First-principles data

Chlorine replacing oxygen (Cl$_\text{O}$) in PdSeO$_{4}$ (palladium selenate) (C2/c, no. 15) (on the 8f position with (x, y, z) = (0.02, 0.23, 0.08)) was studied in r²SCAN with HSE06 band edges, where its transition level ε(+/0) measured from the VBM equals 0.78 eV, its transition level ε(+/0) measured down from the CBM equals 2.53 eV, its transition level ε(0/−) measured from the VBM equals 1.60 eV and its transition level ε(0/−) measured down from the CBM equals 1.71 eV.
Within HSE06, promethium replacing tin (Pm$_\text{Sn}$) in Sn$_{2}$InBi$_{3}$Se$_{8}$ (C2/m, no. 12) (remark: 4f levels left out) is found to have a transition level ε(+/0) measured from the VBM of 0.65 eV and a transition level ε(+/0) measured down from the CBM of 0.00 eV.